First-principles data

r2SCAN gives SrMgAg₄Al₂ intermetallic (space group R3̄m) an average volume of strontium atoms by Bader partitioning of 20.6 Å³, an average volume of magnesium atoms by Bader partitioning of 5.7 Å³, an average volume of silver atoms by Bader partitioning of 26.8 Å³ and an average volume of aluminum atoms by Bader partitioning of 15.7 Å³. r2SCAN gives yttrium scandium silicide (Y₂Sc₃Si₄) (space group Pnma) an average volume of yttrium atoms by Bader partitioning of 16.5 Å³, an average volume of scandium atoms by Bader partitioning of 11.8 Å³ and an average volume of silicon atoms by Bader partitioning of 28.7 Å³. r2SCAN+U predicts that WSi₂O₆ (space group C2/c) has an average volume of tungsten atoms by Bader partitioning of 11.5 Å³, an average volume of silicon atoms by Bader partitioning of 2.7 Å³ and an average volume of oxygen atoms by Bader partitioning of 15.5 Å³. r2SCAN+rVV10 predicts that EuAg2SnSe4 (space group I222) has an average volume of silver atoms by Bader partitioning of 21.6 Å³, an average volume of europium atoms by Bader partitioning of 22.2 Å³, an average volume of tin atoms by Bader partitioning of 19.2 Å³ and an average volume of selenium atoms by Bader partitioning of 30.7 Å³. r2SCAN+rVV10 gives B₁₈H₁₆S₂ (space group P2₁/c) an average volume of boron atoms by Bader partitioning of 6.8 Å³, an average volume of hydrogen atoms by Bader partitioning of 11.6 Å³ and an average volume of sulfur atoms by Bader partitioning of 25.5 Å³. r2SCAN gives Sr2RhZn3Ga4 (space group P-4m2) an average volume of strontium atoms by Bader partitioning of 18.8 Å³, an average volume of rhodium atoms by Bader partitioning of 23.0 Å³, an average volume of zinc atoms by Bader partitioning of 18.8 Å³ and an average volume of gallium atoms by Bader partitioning of 20.4 Å³. r2SCAN gives calcium manganese cobalt carbide (CaMnCoC₂) (space group I4̄m2) an average volume of calcium atoms by Bader partitioning of 13.0 Å³, an average volume of manganese atoms by Bader partitioning of 9.4 Å³, an average volume of cobalt atoms by Bader partitioning of 10.3 Å³ and an average volume of carbon atoms by Bader partitioning of 13.6 Å³. r2SCAN+U+rVV10 predicts that Tl2NiI2Cl2 (space group Fmmm) has an average volume of thallium atoms by Bader partitioning of 31.0 Å³, an average volume of nickel atoms by Bader partitioning of 17.2 Å³, an average volume of iodine atoms by Bader partitioning of 46.9 Å³ and an average volume of chlorine atoms by Bader partitioning of 29.5 Å³. r2SCAN+rVV10 predicts that cesium ytterbium aluminum telluride (CsYbAlTe₃) (space group Cmcm) has an average volume of cesium atoms by Bader partitioning of 39.8 Å³, an average volume of ytterbium atoms by Bader partitioning of 17.5 Å³, an average volume of aluminum atoms by Bader partitioning of 9.0 Å³ and an average volume of tellurium atoms by Bader partitioning of 51.1 Å³. r2SCAN gives Li3Ir2H9 (space group P63/mmc) an average volume of lithium atoms by Bader partitioning of 3.8 Å³, an average volume of iridium atoms by Bader partitioning of 22.3 Å³ and an average volume of hydrogen atoms by Bader partitioning of 7.2 Å³. r2SCAN+rVV10 gives C₆H₁₅NO₄ (space group C2) an average volume of carbon atoms by Bader partitioning of 7.6 Å³, an average volume of hydrogen atoms by Bader partitioning of 5.2 Å³, an average volume of oxygen atoms by Bader partitioning of 15.7 Å³ and an average volume of nitrogen atoms by Bader partitioning of 11.8 Å³. r2SCAN gives Sc₃MgIr₂ intermetallic (space group P4/mmm) an average volume of scandium atoms by Bader partitioning of 11.8 Å³, an average volume of magnesium atoms by Bader partitioning of 28.3 Å³ and an average volume of iridium atoms by Bader partitioning of 26.3 Å³.